DFT results

Task: estimate the DFT-r2SCAN result for the Va$_{\mathrm{N}}$–Ge$_{\mathrm{Si}}$ pair in β-silicon nitride (3-fold Si-coordinated N site, mean distance 1.74 Å, total magnetic moment 1 μB for q = -2 and 0 μB for q = -3, metastable configuration for q = -2) (remark: it has rearranged away from the named sites; this method missed its lab check).
Answer: (-2/-3) triple acceptor level above the valence band 3.51 eV and (-2/-3) triple acceptor level below the conduction band 1.48 eV

Task: estimate the DFT-r2SCAN result for Sn impurity in titanium disilicide in Fddd, #70 (chemical-potential range limited by precipitation of the pure elements or by vacancies forming spontaneously, without other compounds as competing phases) (remark: not checked against measurements).
Answer: Q$_{int}$ (equilibrium, Ti-rich, from the most stable site) 4.79 eV and Q$_{int}$ (equilibrium, Si-rich, from the most stable site) 3.99 eV

Q: What does r²SCAN on r²SCAN+rVV10 geometries give for a surface O atom (bonded to Si, and to Si of the adsorbate; 0.4 Å below the adsorbate-free surface's top heavy atom) beside the adsorbed product of the step O-H* + SiH(NMe2)3 → O-SiH(NMe2)2* + HNMe2 on amorphous SiO$_{2}$ with 4.1 OH groups/nm² (adsorbed at an areal density of 0.69/nm²) (remark: one small patch, and a learned potential made the glass; the surface is metastable, as it has a lower form; the product may have lower forms)?
A: The Bader effective charge of oxygen in the ground state is -1.62 e and the atoms-in-molecules (AIM) charge on O with the core vacancy present and its charge counted is -0.90 e.

Q: What does DFT-PBEsol give for Sn-doped antipolar orthorhombic Pbca HfO$_{2}$ with 6.25% of the cation sites occupied by Sn (zero stress, one Hf$_{30}$Sn$_{2}$O$_{64}$ special quasirandom structure (SQS)) (remark: not checked against measurements)?
A: The computed electronic band gap (counting any defect levels) is 3.84 eV.

Q: What does HSE06 ΔSCF on r²SCAN+rVV10 geometries give for a surface O atom (bonded to O and 2 Ga; 2.4 Å below the adsorbate-free surface's top heavy atom; one of 2 alike) beside reacted XeF2 (split into Xe (on Zn) and 2 × F (on Ga)) on bare amorphous InGaZnO4 (coverage 0.86 per nm²) (remark: its lab check passed, but had no case like this; one small patch, and a learned potential made the glass; other products may be lower; less sure, as electrons probably drifted into a level that the hole pulls down)?
A: The O 1s XPS binding energy referred to the vacuum level of the surface before adsorption and calibrated to a single measured peak is 538.50 eV and the O 1s BE shift from the substrate signal is 2.45 eV.

Task: estimate the LDA on r²SCAN+rVV10 geometries result for an unsupported 6-cation-layer Hf$_{0.5}$Zr$_{0.5}$O$_{2}$ ($\bar{1}$11) slab cleaved from the monoclinic P21/c phase (Hf and Zr in alternate planes, bare, doped with 1 Ge for Hf per 44 Å² cell, dopants in the outermost cation layer) (remark: not checked against measurements).
Answer: solution energy E$_{sol}$ of Ge from rutile-type GeO$_{2}$, with release of monoclinic HfO$_{2}$ 0.539 eV per Ge and change in E$_{vac}$(dopant side) − E$_{vac}$(far side) due to doping -0.18 eV

Task: estimate the B2GP-PLYP-D3(BJ)//ωB97X-D3(BJ) result for the gas-phase DEA reaction CH$_{2}$NH$_{2}$ + e⁻ → NH$_{2}$CH + H⁻ (parent molecule: aminomethyl radical) (remark: not checked against measurements).
Answer: thermodynamic threshold (T = 0 K) 2.63 eV

Task: estimate the DFT-PBEsol result for the band of the bend of SiH bonded to three Si (2 modes per cell) at the reacting site after the step SiH3CH3(g) → SiH2CH3* + H* (at the two atoms of one dimer (bare Si and bare Si)) on clean Si(001)-2×1 (2.4 nm² cell) (remark: not checked against measurements; the product may have lower forms).
Answer: out-of-plane IR intensity per cell 0.1 km/mol

Q: What does r²SCAN+rVV10 give for HNMe2 adsorbed on bare α-Al2O3(0001) (associative (non-dissociative) adsorption at 0.73 nm⁻²)?
A: The Bader net charge on the adsorbed molecule or its fragments is 0.03 e and the VL shift upon adsorption is -0.73 eV.

Q: What does DFT-HSE06 give for tetragonal (P42/nmc) Hf0.5Zr0.5O2 with W on 6.25% of the cation sites and compensating vacancies on 3.12% of the cation sites (stress-free, one quasi-random Zr15Hf14W2O64 cell) (remark: the same calculation in r2SCAN+rVV10 missed its lab check; the tetragonal cell is distorted, and is tetragonal only on average)?
A: The one third of the trace of the static dielectric tensor at fixed strain is 33.3, the lowest principal static κ at fixed strain is 22.5, the second-largest principal static permittivity at constant strain is 35.5 and the largest eigenvalue of the static dielectric tensor at fixed strain is 42.1.

Q: What does PBE0-D3(BJ)//ωB97X-D3(BJ) give for fragmentation of a free Au(PF$_{3}$) molecule into Au⁺ + PF$_{3}$⁻ by inelastic electron scattering (remark: not checked against measurements)?
A: The thermodynamic threshold (T = 0 K) is 10.30 eV.

Q: What does rev-vdW-DF2 with spin-orbit coupling give for few-layer WSe$_{2}$ (7 layers, AbA BcB CaC AbA BcB CaC AbA stacking order) (site order: bottom to top, uppercase = anion) (remark: not checked against measurements)?
A: The E$_{v}$(K) vs. top-surface vacuum level is -5.085 eV, the contribution of layer 1 from the bottom to the valence band maximum is 0.00 %, the contribution of layer 2 from the bottom to the valence band maximum is 0.00 %, the contribution of layer 3 from the bottom to the valence band maximum is 0.00 %, the contribution of layer 4 from the bottom to the valence band maximum is 0.00 % and the contribution of layer 5 from the bottom to the valence band maximum is 0.00 %.